[RPBE + harmonic transition-state theory on rescaled r²SCAN geometries and vibrations] TaN [P-62m], I migration by the interstitial mechanism, at rest I takes a site of N and pushes that atom out, in the fastest direction, along [001], under 1 bar each of HI and H2, as if the solution stayed dilute and no compound formed (remark: not checked against measurements; the small cell strains the interstitial, raising its energy; the small cell strains the saddle, raising its energy; one saddle of the network is mostly a move of host atoms, with an assumed prefactor; a lower path may have been missed): base-10 logarithm of the permeability in atoms per meter per second at 100 °C = -201.2, base-10 logarithm of the permeability in atoms per meter per second at 400 °C = -104.3, base-10 logarithm of the permeability in atoms per meter per second at 800 °C = -59.3
[PBEsol + harmonic transition-state theory on rescaled r²SCAN geometries and vibrations] Ru (ruthenium) [P6₃/mmc, hexagonal], S interstitial migration, along the fastest axis, parallel to the (001) plane, H₂S and H₂ partial pressures of 1 bar each, dilute-solution approximation, compound formation neglected (remark: not checked against measurements; the small cell strains the interstitial, raising its energy; the small cell strains the saddle, raising its energy): base-10 logarithm of the permeability in atoms per meter per second at 100 °C = -48.7, base-10 logarithm of the permeability in atoms per meter per second at 400 °C = -18.2, base-10 logarithm of the permeability in atoms per meter per second at 800 °C = -4.0
[r²SCAN+rVV10 + harmonic transition-state theory on rescaled r²SCAN geometries and vibrations] WN (tungsten mononitride) [Pm3̄m, cubic], Cl interstitial migration, Cl_N at rest (N ejected), p(Cl₂) = 1 bar, infinite dilution, compound formation suppressed (remark: not checked against measurements; the lowest interstitial has a host atom off its site, which may take a high barrier to reach; in the undisturbed crystal it would dissolve less, bind to vacancies much more strongly and perhaps move faster; one saddle of the network is mostly a move of host atoms, with an assumed prefactor; a lower path may have been missed): base-10 logarithm of the permeability in atoms per meter per second at 100 °C = -97.4, base-10 logarithm of the permeability in atoms per meter per second at 400 °C = -46.5, base-10 logarithm of the permeability in atoms per meter per second at 800 °C = -22.8
[r²SCAN + harmonic transition-state theory] Pt [Fm-3m], S migration by the interstitial mechanism, under 1 bar each of H2S and H2, as if the solution stayed dilute and no compound formed (remark: not checked against measurements; run without spin, though r2SCAN would give the crystal moments; the small cell strains the interstitial, raising its energy; the small cell strains the saddle, raising its energy): base-10 logarithm of the permeability in atoms per meter per second at 100 °C = -28.8, base-10 logarithm of the permeability in atoms per meter per second at 400 °C = -7.2, base-10 logarithm of the permeability in atoms per meter per second at 800 °C = 3.0